Calculated properties

r²SCAN+rVV10 predicts that the barium silver uranium sulfide Ba2Ag3US6 (C2/m, monoclinic) has an electron density-of-states effective mass of 7.3 m_0, a N_c at room temperature of 5e+20 cm^-3, an energy distance to the next-lowest conduction band with the same spin orientation of 0.01 eV, a hole eff. mass of 1.3 m_0, a valence-band density-of-states effective mass of 1.9 m_0 and a N_V (300 K) of 6.5e+19 cm^-3.
r²SCAN gives Na2YbC2O6F (C2/c, monoclinic) an electron density-of-states effective mass of 21 m_0, a N_c at room temperature of 2.4e+21 cm^-3, an energy distance to the next-lowest conduction band with the same spin orientation of 0.00 eV, an exchange splitting between the conduction band minima of the two spin channels of 4.80 eV, a valence-band density-of-states effective mass of 14 m_0 and a N_V (300 K) of 1.4e+21 cm^-3.
r²SCAN+rVV10 predicts that the rubidium lanthanum scandium selenide Rb3LaSc2Se6 (C2/m, monoclinic) has an electron density-of-states effective mass of 1.5 m_0, a N_c at room temperature of 4.5e+19 cm^-3, an energy separation to the next conduction band of 0.19 eV, a hole eff. mass of 0.79 m_0, a valence-band density-of-states effective mass of 1.4 m_0 and a N_V (300 K) of 4e+19 cm^-3.
r²SCAN gives Na3GaF6 (sodium hexafluorogallate) (P21/c, monoclinic) an electron density-of-states effective mass of 0.57 m_0, a N_c at room temperature of 1.1e+19 cm^-3, an energy separation to the next conduction band of 2.03 eV, a hole eff. mass of 37 m_0, a valence-band density-of-states effective mass of 30 m_0 and a N_V (300 K) of 4.1e+21 cm^-3.
r²SCAN+rVV10 predicts that the thallium neptunium telluride Tl4NpTe4 (C2/m, monoclinic) has an electron density-of-states effective mass of 5.3 m_0, a N_c at room temperature of 3.1e+20 cm^-3, an energy distance to the next-lowest conduction band with the same spin orientation of 0.02 eV, a hole eff. mass of 0.73 m_0, a valence-band density-of-states effective mass of 0.92 m_0 and a N_V (300 K) of 2.2e+19 cm^-3.
r²SCAN+rVV10 predicts that TaI2Cl2 (Immm, orthorhombic) has an electron density-of-states effective mass of 2.6 m_0, a N_c at room temperature of 1.1e+20 cm^-3, an energy separation to the next conduction band of 0.31 eV, a hole eff. mass of 4.7 m_0, a valence-band density-of-states effective mass of 11 m_0 and a N_V (300 K) of 9.3e+20 cm^-3.
r²SCAN+rVV10 gives C34H32N4O8Zn2 (P-1, triclinic) an electron density-of-states effective mass of 16 m_0, a N_c at room temperature of 1.6e+21 cm^-3, an energy separation to the next conduction band of 0.17 eV, a hole eff. mass of 42 m_0, a m_h* (∥ layers) of 32 m_0 and a valence-band density-of-states effective mass of 18 m_0.
r²SCAN+rVV10 predicts that KCs2At3 (P-3m1, trigonal) has an electron density-of-states effective mass of 0.29 m_0, a N_c at room temperature of 4e+18 cm^-3, an energy separation to the next conduction band of 1.20 eV, a hole eff. mass of 2.8 m_0, a valence-band density-of-states effective mass of 3.9 m_0 and a N_V (300 K) of 1.9e+20 cm^-3.
r²SCAN predicts that NaPF6 (sodium hexafluorophosphate) (Fm-3m, cubic) has an electron density-of-states effective mass of 0.65 m_0, a N_c at room temperature of 1.3e+19 cm^-3, an energy separation to the next conduction band of 3.25 eV, a hole eff. mass of 9.3 m_0, a valence-band density-of-states effective mass of 28 m_0 and a N_V (300 K) of 3.8e+21 cm^-3.
r²SCAN+U predicts that the magnesium hafnium vanadium oxide MgHfV2O6 (P1, triclinic) has an electron density-of-states effective mass of 16 m_0, a N_c at room temperature of 1.7e+21 cm^-3, an energy distance to the next-lowest conduction band with the same spin orientation of 0.19 eV, a hole eff. mass of 16 m_0, a valence-band density-of-states effective mass of 20 m_0 and a N_V (300 K) of 2.2e+21 cm^-3.
r²SCAN gives Ca3KSbO6 (R-3c, rhombohedral) an electron density-of-states effective mass of 0.43 m_0, a N_c at room temperature of 7e+18 cm^-3, an energy separation to the next conduction band of 1.36 eV, a hole eff. mass of 4.1 m_0, a valence-band density-of-states effective mass of 6.6 m_0 and a N_V (300 K) of 4.2e+20 cm^-3.
r²SCAN predicts that ZnGeTeO6 (P-31c, trigonal) has an electron density-of-states effective mass of 0.29 m_0, a N_c at room temperature of 3.9e+18 cm^-3, an energy separation to the next conduction band of 1.63 eV, a hole eff. mass of 4.1 m_0, a valence-band density-of-states effective mass of 13 m_0 and a N_V (300 K) of 1.2e+21 cm^-3.
r²SCAN+U gives Rb4La3CeO8 (R-3m) an electron density-of-states effective mass of 1.1 m_0, a N_c at room temperature of 2.7e+19 cm^-3, an energy distance to the next-lowest conduction band with the same spin orientation of 0.00 eV, an exchange splitting between the conduction band minima of the two spin channels of 0.02 eV, a valence-band density-of-states effective mass of 14 m_0 and a N_V (300 K) of 1.3e+21 cm^-3.
r²SCAN+U gives the rubidium gadolinium manganese oxide RbGdMnO3 (Cmcm, orthorhombic) an electron density-of-states effective mass of 0.54 m_0, a N_c at room temperature of 9.8e+18 cm^-3, an energy distance to the next-lowest conduction band with the same spin orientation of 0.72 eV, a hole eff. mass of 6.7 m_0, a valence-band density-of-states effective mass of 6.4 m_0 and a N_V (300 K) of 4e+20 cm^-3.
r²SCAN gives Sr2CuP2O8 (C2/m, monoclinic) an electron density-of-states effective mass of 11 m_0, a N_c at room temperature of 8.7e+20 cm^-3, an energy distance to the next-lowest conduction band with the same spin orientation of 2.83 eV, a hole eff. mass of 9.5 m_0, a valence-band density-of-states effective mass of 9.6 m_0 and a N_V (300 K) of 7.5e+20 cm^-3.
r²SCAN+rVV10 predicts that Cs3Cd2Br2Cl5 (I4/mmm) has an electron density-of-states effective mass of 0.45 m_0, a N_c at room temperature of 7.7e+18 cm^-3, an energy separation to the next conduction band of 1.12 eV, a hole eff. mass of 2.7 m_0, a valence-band density-of-states effective mass of 5.9 m_0 and a N_V (300 K) of 3.6e+20 cm^-3.